- Zn4Si3GeO12 [P-1, No. 2], at 5 GPa: HSE longest distance from O to its first shell of neighbours 2.151 Å, change in volume -1.800 %
- RuTi3Al4 [P4/mmm, No. 123]: MACE-MPA-0 (machine-learned potential) volume 15 Å³ per atom
- Y6CP2S3 [C2/m, No. 12], +1.5% shear strain between [100] and [010]: MACE-MPA-0 (machine-learned potential) energy relative to the unstrained cell 0.735 meV/atom, shear stress 0.743 GPa
- NaAg3HfS4 [P-42m, No. 111]: PET-MAD-S 1.6 (machine-learned potential) volume 25 Å³ per atom
- CaAu2SiSe4 [I222, No. 23]: BLYP mean electron effective mass 0.29 electron masses
- ZrCo6P4 [P-6m2, No. 187], +1.2% biaxial strain in the (10-10) plane: PET-OMat-S (machine-learned potential) energy relative to the unstrained cell 3.793 meV/atom, mean in-plane stress, positive in tension 4.322 GPa
- Mo4NiGaS8 [F-43m, No. 216], on the lattice of Cr4NiGaS8: r²SCAN Poisson's ratio (Hill average) 0.351, longitudinal speed of sound in a polycrystal 5.951 km/s, transverse speed of sound in a polycrystal 2.852 km/s, elastic Debye temperature 368.4 K
- Pt2Co5Cu [Cmmm, No. 65]: PBEsol+SOC density of states within about 0.2 eV of the Fermi level 1.206 states/eV per atom, largest spin moment on one atom 1.656 μB, largest orbital moment on one atom, in size 0.084 μB
- Ag3NO4 [P-43m, No. 215]: GGA-PBEsol calculated band gap 0.0 eV
- Hf2TiTe6 [C2/m, No. 12]: vdW-DF2 (remark: doubtful: it includes the strain energy of another functional's geometry) formation energy -0.6 eV per atom
- Zr3MoCo2Cu2 [P4mm]: LDA (remark: doubtful: it includes the strain energy of another functional's geometry) formation energy 0.0 eV per atom
- Ir3CuAl6 [P3m1, No. 156]: r²SCAN volume 15 Å³ per atom
- CrAg5 [Cmmm, No. 65]: GGA-PBEsol formation energy 0.2 eV per atom
- Lu2Ge2O5 [P-3m1, No. 164], on the lattice of Sc2Ge2O5: rev-vdW-DF2 median energy of the optical transitions 4.954 eV
- Ta3Mn8Zn [P3m1]: GGA-PBEsol net magnetic moment 0.1 μB per atom
- Ru3ZnSi2 [P4/mmm, No. 123]: PET-OMat-S (machine-learned potential) (remark: without LO-TO splitting) highest zone-center phonon frequency 367 cm⁻¹
- ZrSn5N8 [R-3m]: GLLB-SC mean electron effective mass 0.15 electron masses
- carbon bisulfide (CS2) [P4_2/mnm, No. 136]: rVV10 volume 26 Å³ per atom
- In2SnC [P63/mmc]: r²SCAN volume 20 Å³ per atom
- FeRhPtAu5 [Pmm2, No. 25]: rev-vdW-DF2 calculated band gap 0.0 eV
- TiAl5TaRe2 [Cm, No. 8]: r²SCAN mean distance from the Re site to its 8 nearest neighbours 2.673 Å
- Ti2InN MAX phase, -1.6% uniaxial strain along [1-100]: r²SCAN lattice constant a 3.038 Å, lattice constant c 14.11 Å, density 6.551 g/cm³, mean distance to the nearest neighbour 2.306 Å, shortest distance from In to its first shell of neighbours 2.973 Å, longest distance from In to its first shell of neighbours 3.081 Å [measured: unstrained Ti2InN (P63/mmc): density 6.54 g/cm³ (theoretical density from lattice parameters); unstrained Ti2InN (hexagonal, P63/mmc): a = 3.07, c = 13.97 Å]
- NdS3 [Cmcm]: rev-vdW-DF2 longest distance from Nd to its first shell of neighbours 2.958 Å
- Cr [Im-3m], +1% biaxial strain in the (001) plane, other dimensions held: TPSS reflectance at 589 nm 65.06 %, refractive index at 589 nm 4.641, extinction coefficient at 589 nm 4.617, refractive index at 193 nm 1.239, extinction coefficient at 193 nm 1.822 [measured: unstrained Cr (Im-3m): refractive index 3.19 (at 633 nm)]
- CsKTeF6 [P312, No. 149], +1.2% shear strain between [0001] and [11-20]: DD-RSH-CAM onset of strong absorption (10 per μm) 8.502 eV, reflectance at 589 nm 2.753 %, refractive index at 589 nm 1.398, extinction coefficient at 589 nm 0.000, refractive index at 193 nm 1.509, extinction coefficient at 193 nm 0.000
- Fe4Pt3Pd [C2/m]: HSE (remark: doubtful: it includes the strain energy of another functional's geometry) formation energy -0.5 eV per atom
- Lu [P63/mmc], +1.5% uniaxial strain along [11-20]: GGA-PBEsol calculated band gap 0.0 eV [measured: unstrained Lu (P63/mmc): band gap 0 eV (a metal, no gap)]
- Zr3AlTe [Cmcm, No. 63]: r²SCAN volume 25 Å³ per atom
- BaLa2Ir [R-3m, No. 166]: vdW-DF-cx formation energy -0.3 eV per atom
- In2Zn2O5 [P-3m1, No. 164], on the lattice of Sc2Zn2O5: AM05 mean electron effective mass 0.20 electron masses
- zinc-blende GaN [F-43m], -0.8% uniaxial strain along [110]: HSE06+BSE refractive index at 589 nm with excitons 2.544 [measured: unstrained GaN (zinc blende, F-43m): refractive index 2.3 (infrared)]
- Ta5AgIn4 [P4/mmm, No. 123], on the lattice of Hf5AgIn4: SOGGA density of states within about 0.2 eV of the Fermi level 0.602 states/eV per atom